DFT results

r²SCAN gives orthorhombic Ge3SnS2Se2 [Cmmm] a D_calc of 5.213 g/cc, a mean nearest-neighbour (NN) spacing of 2.773 Å, an a-axis lattice constant of 7.978 Å, a length of lattice vector b of 11.20 Å, a length of lattice vector c of 3.982 Å and a mean distance between the germanium site and the 6 closest atoms of 2.791 Å.
r²SCAN gives Ti4TaCo3 [P4/mmm] a D_calc of 8.135 g/cc, a mean nearest-neighbour (NN) spacing of 2.594 Å, an a-axis lattice constant of 2.995 Å, a length of lattice vector c of 12.50 Å and a mean distance between the tantalum site and the 8 closest atoms of 2.848 Å.
r²SCAN predicts that ZnGa2SiN4 [Pmm2] has a D_calc of 5.505 g/cc, a mean nearest-neighbour (NN) spacing of 1.819 Å, an a-axis lattice constant of 3.101 Å, a length of lattice vector b of 6.351 Å, a length of lattice vector c of 4.425 Å and a mean distance between the silicon site and the 4 closest atoms of 1.781 Å.
GGA-PBEsol gives tetragonal NbAg2Au [I4/mmm] a D_calc of 12.52 g/cc, a mean nearest-neighbour (NN) spacing of 2.823 Å, an a-axis lattice constant of 4.246 Å, a length of lattice vector c of 7.441 Å and a mean distance between the niobium site and the 12 closest atoms of 2.883 Å.
r²SCAN gives KLiCdO2 [P3m1] a D_calc of 4.333 g/cc, a mean nearest-neighbour (NN) spacing of 2.240 Å, an a-axis lattice constant of 3.496 Å, a length of lattice vector c of 6.897 Å and a mean distance between the potassium site and the 9 closest atoms of 2.825 Å.
r2SCAN+D3(BJ) predicts that HfTa2S5Se [P3m1] has a D_calc of 6.934 g/cc, a mean nearest-neighbour (NN) spacing of 2.503 Å, an a-axis lattice constant of 3.472 Å, a length of lattice vector c of 17.88 Å and a mean distance between the tantalum site and the 6 closest atoms of 2.511 Å.
r²SCAN gives rhombohedral LaC3O6H3 [R3m] a D_calc of 3.283 g/cc, a mean nearest-neighbour (NN) spacing of 1.281 Å, an a-axis lattice constant of 10.73 Å, a length of lattice vector c of 4.171 Å and a mean distance between the lanthanum site and the 9 closest atoms of 2.583 Å.
r²SCAN gives tetragonal TiWGeSi3 [P4mm] a D_calc of 7.623 g/cc, a mean nearest-neighbour (NN) spacing of 2.636 Å, an a-axis lattice constant of 3.232 Å, a length of lattice vector c of 8.105 Å and a mean distance between the titanium site and the 10 closest atoms of 2.665 Å.